[HSE06 ΔSCF on r²SCAN geometries] InGaZnO4 (amorphous, low density, 4.75 g/cm³), O atom (neighbours Ga at 1.82 Å (which has 4 O), Zn at 1.94 Å (4 O), In at 2.04 Å (4 O)), melt-quench model no. 2, without defects (remark: not checked against measurements; a learned potential made the glass): O 1s XPS binding energy shift vs. the mean over O atoms in the defect-free film = -0.13 eV
[ωB97M-V/SMD//B3LYP-D4] first transition state in the aqueous oxidation of the Ge-Si bond of Ge(SiH3)(OH)2-SiH3 (a cluster model of SiGe) by H2O2 with HCl, 3 further explicit waters, etchant at 1 mol/L, its parts already together, multistep oxidation; at this point: Si-O forms, Ge-Si breaks and 2 H transfers: Ge–Si(leaving group) Wiberg bond index = 0.71, intrinsic atomic orbital partial charge on the central germanium atom = 0.69 e, IAO charge on the leaving Si = 0.70 e
[rev-vdW-DF2] the reaction AlH2Cl* → AlH2* + Cl* on Al-terminated γ-TiAl(110) (remark: this method missed its lab check; a bond is so stretched that an adsorbate may be little more than its pieces): activation energy from the adsorbed reactant = 0.55 eV
[RPBE//rev-vdW-DF2] CH3CH/Ru(10-15) (remark: the same calculation in rev-vdW-DF2 missed its lab check): formation energy with CH4(g) and H2(g) as reference states = 1.58 eV
[DFT-HSE06] monoclinic HfO2 (space group P21/c), Ba on Hf's site: zero-phonon transition energy for electron capture by the q = -1 defect = 4.18 eV, Franck-Condon shift dFC for capture of an electron by a center of charge -1 = 1.47 eV, average phonon energy ⟨ħω⟩ for electron trapping at a defect of charge -1 = 70 meV, lower bound on the HR factor for electron capture at charge -1 = 21.1, classical electron capture barrier for charge state -1 = 1.25 eV, peak emission energy Eem for electron capture at charge -1 (if radiative) = 2.71 eV
[LAK on r²SCAN geometries] amorphous mixed oxide of indium, gallium and zinc in the atomic proportions 2:3:1, In atom (bonded to 6 O at 2.12 to 2.25 Å), melt-quench model no. 1, without defects (remark: such values missed their lab check, which had only other elements; a learned potential made the glass): ¹¹⁵In nuclear quadrupole coupling constant (C_Q) = 129 MHz
[PBEsol on HSE06 geometries] α-quartz silica (space group No. 154), germanium on the silicon site adjacent to an oxygen monovacancy (GeSi–VO), charge +1, spin 1/2, about C1 symmetry, nucleus: Si with 4 O at 1.58 to 1.81 Å, part of the defect, 4.37 Å from the atom with the most spin (remark: this charge is never the stable one; the isotropic part lacks core polarization): Fermi-contact hyperfine coupling a for silicon-29 = -0.02 MHz, ²⁹Si dipolar hyperfine coupling T (A∥ = a_iso + 2T) = -0.26 MHz
[r²SCAN with semicore states] a-In-Zn-O (cation ratio In:Zn = 2:1), O atom (bonded to 3 In and 1 Zn at 1.99 to 2.21 Å), melt-quench model no. 1, without defects (remark: such values missed their lab check; a learned potential made the glass): ¹⁷O quadrupole coupling C_Q (eQV_zz/h) = 1.72 MHz
[RPBE on r²SCAN geometries] hexagonal Zn (zinc) (space group No. 194), (10-11) coherent twin boundary, after a lateral shift from the ideal structure (remark: not checked against measurements): fault energy per unit area = 159 mJ/m²
[PBE0-D3(BJ)//ωB97X-D3(BJ)] gas-phase dissociative electron attachment e⁻ + InBr3(PMe3) → InBr3⁻ + PMe3 (remark: not checked against measurements): thermochemical threshold Eth(0 K) = -0.91 eV
[HSE06-D3(BJ)//r²SCAN+rVV10 with a ωB97M-V cluster correction] Si(111), with one H on each top Si atom, etch step (*Si)SiH3 + H(g) → *Si• + SiH4(g) (H• breaking the last Si-Si back bond), 1.15 nm² cell (remark: not checked against measurements): ΔE_rxn with reactants and products at infinite separation = -0.92 eV, energy of the adsorbed products relative to the separated reactants = -1.16 eV, E_des of the gaseous product = 0.24 eV
[transition-state theory on RPBE with r²SCAN+rVV10's prefactor] lone N ad-atom on Cu(100) (remark: the same calculation in r2SCAN+rVV10 missed its lab check on barriers): single-path hopping rate in the most favorable direction at 25 °C = 4.4e-12 s⁻¹, single-path hopping rate in the most favorable direction at 100 °C = 3.4e-07 s⁻¹, single-path hopping rate in the most favorable direction at 250 °C = 0.12 s⁻¹, single-path hopping rate in the most favorable direction at 400 °C = 150 s⁻¹
[r²SCAN+rVV10] freestanding (001)-oriented monoclinic ZrO2 (P21/c) thin film with a thickness of 6 cation layers, 2 F in place of one O, substitution density 1 per 27 Å² on each surface (remark: not checked against measurements): cation interlayer relaxation Δd_1,2 vs. bulk (counted from the surface inward, top and bottom averaged) = -0.2 %, cation interlayer relaxation Δd_2,3 vs. bulk (counted from the surface inward, top and bottom averaged) = 0.4 %, cation interlayer relaxation Δd_3,4 vs. bulk (counted from the surface inward, top and bottom averaged) = 0.3 %
[DFT-r2SCAN] defective WZ GaN ([V_cation] = 4.17% of cation sites, [V_N] = 4.17% of N sites, mutually compensating), stress: 0, cell: Ga46N46, polarization switching: homogeneous, path: via layered hexagonal: c-axis spontaneous polarization, half the polarization change on switching = 121.2 μC/cm²
[rev-vdW-DF2//r²SCAN+rVV10] initially bare α-MoO3(010), after adsorbing 10.8 HF per nm², 1.29 nm² cell (remark: a rebuilt layer, which a real surface needn't reach; the slab may be too thin): E_vac(modified) − E_vac(unmodified), each relative to the potential deep in the slab = -0.57 eV
[DFT-HSE06] beta-Si3N4 (space group P63/m), Mg on Si's site, charge -1, spin 1/2, about Cs symmetry, nucleus: N with 3 Si at 1.72 to 1.74 Å, 2.76 Å from the atom with the most spin, mean of 2 alike: net p-electron spin within the atom's projector augmented-wave sphere = 0.014 electrons
[harmonic transition-state theory on rev-vdW-DF2] reaction Sc(MeCp)2* → Sc(cyclo[C(CH2)CHCHCHCH])(MeCp)* + H* on Al/Sc-terminated Al3Sc(111) (remark: this method missed its lab check on barriers): log10 kf(200 °C) in s⁻¹ = 1.8, log10 kf(300 °C) in s⁻¹ = 3.8, log10 kf(400 °C) in s⁻¹ = 5.2, log10 of the reverse rate constant in s⁻¹ at 300 °C, per site at unit coverages = 3.9
[transition-state theory on r²SCAN+rVV10] clean Co(0001), bis(ethylcyclopentadienyl)ruthenium adsorbed on a full inhibitor layer of acetylacetone (enol) (bound by Hacac → C5H7O2* + ½ H2; 2.7 per nm²), 1.47 nm² slab cell, gas phase at 10 Pa (remark: not checked against measurements; with estimated vibrations): log10 of the equilibrium fractional coverage by the intact molecule at 250 °C, ignoring reactions = -7.7
[RPBE//rev-vdW-DF2] the reaction Co(acac)* → Co(CH3C(O)CHC(CH2)O)* + H* on Co/Si-terminated CoSi(100), acac: acetylacetonate (remark: this method puts whole depositions too far uphill): ΔEr (each adsorbed species calculated separately) = 0.17 eV
[r²SCAN+rVV10] amorphous SiO2 with one OH group per six Si atoms (Si36O75H6 model), reaction Si-O + HF → Si-F + H-O of one molecule with one Si-O bond, single typical site, bond length 1.62 Å, target Si coordination: 4 O, leaving O coordination: 2 Si, bond angle at O: 131°, evaluated for the reaction product (remark: the glass is a bond-switching model; the attacked bond doesn't fully break): atoms-in-molecules (AIM) charge on the Si undergoing attack = 3.28 e, partial charge (Bader) on the leaving O = -1.53 e, q_Bader(F of the molecule) = -0.86 e, Bader charge q(H) of the transferred atom = 0.69 e
[transition-state theory on rev-vdW-DF2//r²SCAN+rVV10] amorphous Al2O3 with 7.2 OH per nm², reaction O-H* + HfCl4 → O-HfCl3* + HCl at a full inhibitor layer of ethanol (bound by EtOH + OH* → C2H5O* + H2O; 5.4 per nm²), 1.11 nm² cell, gas at 10 Pa (remark: not checked against measurements; one patch of a glass that a learned potential made; the slab has a lower form; with estimated vibrations): log10 of the forward rate constant from the adsorbed state (s⁻¹) at 250 °C = 3.4
[CCSD(T)//ωB97X-D3(BJ)] the gas-phase ion-pair formation e⁻ + Sn(O)Me2 → Sn(O)Me⁺ (rearranged) + CH3⁻ + e⁻ (remark: not checked against measurements): thermochemical threshold Eth(0 K) = 7.72 eV
[ωB97M-V//ωB97X-D3(BJ)] gas-phase dissociative ionization e⁻ + Ir(EtCp)(CO)2 → Ir(EtCp)(CO)⁺ + CO + 2 e⁻ (remark: not checked against measurements; far from the other functionals): thermochemical threshold Eth(0 K) = 9.46 eV
[RPBE//r²SCAN+rVV10] Br adsorbed on clean Ge(100)-p(2×2) with tilted dimers, 7.8 atoms/nm², reaction 1/2 Br2(g) → Br(surface), cell area 1.28 nm² (remark: r2SCAN+rVV10 missed its lab check on metals; a rebuilt layer, which a real surface needn't reach): mean reaction energy between zero coverage and this coverage = -1.15 eV, average reaction energy from 6.2 per nm² to this coverage = -0.05 eV
[DFT-PBEsol] Ruddlesden-Popper-type Sr2TiO4, single-domain (001) film, +1% epitaxial strain, I4/mmm phase, parent Ruddlesden-Popper axes a ≤ b, T = 0 K, fixed strain (remark: the same calculation in r2SCAN+rVV10 missed its lab check): secant permittivity along the film normal between ±1 MV/cm = 18.8, field-induced polarization perpendicular to the film at 1 MV/cm = 1.57 μC/cm², volumetric energy storage density (ESD) at 1 MV/cm applied across the film thickness = 0.77 J/cm³
[HSE06-D3(BJ)//r²SCAN+rVV10] (111) CdF2, reaction Cd(CH3)* + F* + CH4(g) → Cd(CH3)2* + HF(g) at a top Cd atom (originally bonded to 7 F), cell area 1.50 nm² (remark: not checked against measurements; a state may be metastable): ΔE of ligand uptake = 2.67 eV
[r²SCAN with HSE06 band edges] ferroelectric lithium tantalate, interstitial ruthenium (Ru_i) (remark: a lower state may be missing; a further charge may be stable): lowest thermodynamically stable charge state = 0.00 e
[PBEsol ΔSCF on HSE06 geometries] amorphous Al2O3 on amorphous InGa3Zn2O8, O atom (bonded to 1 H at 0.98 Å, 1 Ga at 1.99 Å, 1 Zn at 2.17 Å and 1 In at 2.44 Å; bonded to the added H; 4.0 Å into the amorphous InGa3Zn2O8 from the interface) at Hf on Ga's site with added H (charge +2; 2.5 Å into the amorphous InGa3Zn2O8 from the interface) in a stack (remark: atoms' shifts narrowly missed their lab check; one small model of the interface; includes a wider rearrangement of the stack): O 1s binding energy shift relative to the average inside the defect-free amorphous InGa3Zn2O8 = 1.60 eV, initial-state contribution to the O 1s core-level shift relative to the mean line position inside defect-free amorphous InGa3Zn2O8 = 1.17 eV, final-state contribution to the O 1s core-level shift relative to the mean line inside defect-free amorphous InGa3Zn2O8 = 0.43 eV
[DFT-r2SCAN] amorphous In-Ga-Zn oxide (In:Ga:Zn = 4:2:3), Ga atom (bonded to 4 O; 3.29 Å from the defect) at an O vacancy holding one H (charge -1; as H on metal; the missing O was bonded to 2 In and 2 Ga; nearest metals In at 1.5 Å, Zn at 1.7 Å, In at 2.3 Å, Ga at 2.8 Å and Ga at 3.7 Å) (remark: such values missed their lab check; a learned potential made the glass; metals trap two of the electrons, and in HSE06 such forms are almost never as stable as charge +1): ⁷¹Ga quadrupole coupling constant (C_Q) = -5.7 MHz, EFG tensor asymmetry = 0.70
[harmonic transition-state theory on optB88-vdW//rev-vdW-DF2] the reaction SiHN(CH3)2* → N(CH3)2* + SiH* on Si-terminated C49-TiSi2(021) (axes a < c < b) (remark: the same calculation in rev-vdW-DF2 missed its lab check on barriers): log10 kf(200 °C) in s⁻¹ = 11.1, log10 kf(300 °C) in s⁻¹ = 11.5, log10 kf(400 °C) in s⁻¹ = 11.8, log10 of the reverse rate constant in s⁻¹ at 300 °C, per site at unit coverages = 8.0
[ωB97X-D3(BJ)] gaseous NbFCl2⁻, quartet, anion of: dichlorofluoroniobium: ω_harm (mode 1 of 6, numbered by increasing wavenumber) = 67 1/cm, ω_harm (mode 2 of 6, numbered by increasing wavenumber) = 76 1/cm, ω_harm (mode 3 of 6, numbered by increasing wavenumber) = 119 1/cm, ω_harm (mode 4 of 6, numbered by increasing wavenumber) = 309 1/cm, ω_harm (mode 5 of 6, numbered by increasing wavenumber) = 351 1/cm, ω_harm (mode 6 of 6, numbered by increasing wavenumber) = 570 1/cm
[r²SCAN+rVV10//rev-vdW-DF2] conversion of adsorbed NH3 and adsorbed oxygen into adsorbed NH2 and adsorbed OH on Ir(111) (remark: not checked against measurements): ΔEr (each adsorbed species calculated separately) = 0.54 eV